Calculated properties

Task: estimate the HSE06 result for interstitial Ta in ZnInGaO4 (space group R3m) (remark: the guest may have taken a host atom's site; this charge state isn't settled).
Answer: shortest Ta–O separation, defect charge +5 1.93 Å